Simulation summary

r2SCAN+rVV10 run on F8 O2 V2 Zn1 (P-1) finished: absolute value of eQV_zz/h at the vanadium nucleus = 3.37 MHz, highest ν_NQR(V) = 0.680 MHz, EFG tensor eigenvalue V_zz for O = -2.10 ×10²¹ V/m², quadrupole asymmetry parameter for oxygen = 0.34, absolute value of eQV_zz/h at the oxygen nucleus = 1.30 MHz, highest ν_NQR(O) = 0.381 MHz
r²SCAN run on Au1 Pd6 Sb1 (P4/mmm) finished: Pd 4d projected DOS at the Fermi level (states/eV per Pd atom) = 0.68, Au 5d projected DOS at the Fermi level (states/eV per Au atom) = 0.20, Sb 5s projected DOS at the Fermi level (states/eV per Sb atom) = 0.14, Sb 5p projected DOS at the Fermi level (states/eV per Sb atom) = 0.28
r2SCAN+rVV10 run on Bi1 Ca3 P1 (Pnma) finished: single-crystal elastic constant C44 = 21.2 GPa, single-crystal elastic constant C55 = 26.6 GPa, single-crystal elastic constant C66 = 26.1 GPa
r²SCAN run on O4 Pu1 Zn1 (Pnc2) finished: closest Pu–O contact distance = 1.86 angstrom, closest Zn–O contact distance = 1.96 angstrom
r²SCAN run on C1 Fe2 Si2 Sr2 (C2/m) finished: volume per atom = 18.8 Å^3/atom
r²SCAN run on LaMg5Ru2 (P42/ncm), 99Ru Mössbauer spectrum finished: ruthenium isomer shift referenced to metallic ruthenium = -0.38 mm/s, Mössbauer quadrupole coupling of ruthenium = 0.88 mm/s, EFG tensor eigenvalue V_zz for Ru = 11.4 ×10²¹ V/m², quadrupole asymmetry parameter for ruthenium = 0.72
r²SCAN run on Ni9 S2 Sn2 (I-4m2) finished: average Bader volume of Ni = 11.6 Å³, average Bader volume of Sn = 14.9 Å³, average Bader volume of S = 16.9 Å³
r²SCAN run on Ge4 Mg1 Ni15 (P4/mmm) finished: volume per atom = 11.2 Å^3/atom
r²SCAN run on Cu5 La1 P3 (Cmcm) finished: average Bader volume of La = 21.2 Å³, average Bader volume of Cu = 11.7 Å³, average Bader volume of P = 18.3 Å³
HSE run on SrW8O24 (I-42m) finished: calculated band gap with SOC = 0.00 eV
HSE run on C12H15N3O4 (P1) finished: calculated energy band gap = 3.82 eV
r2SCAN+U run on Cr2 Mn1 Mo1 O8 (Cmmm) finished: volume per atom = 10.0 Å^3/atom
r2SCAN+rVV10 run on Br6 In1 K2 Tl3 (C2/m) finished: formation energy from the elements = -1.23 eV atom⁻¹
r2SCAN+U run on F12 In1 Ni3 Rb2 (R-3m) finished: average Bader volume of Rb = 29.8 Å³, average Bader volume of Ni = 8.0 Å³, average Bader volume of In = 11.2 Å³, average Bader volume of F = 14.8 Å³
r²SCAN run on Ge2 Mg1 Rh1 Sr1 (I-4m2) finished: closest Mg–Ge contact distance = 2.59 angstrom, closest Rh–Ge contact distance = 2.59 angstrom, closest Sr–Ge contact distance = 3.29 angstrom
r²SCAN run on As4 Rh4 Y3 (Immm) finished: imaginary part of the interband dielectric function at 3 eV = 14, imaginary part of the interband dielectric function at 5 eV = 8.5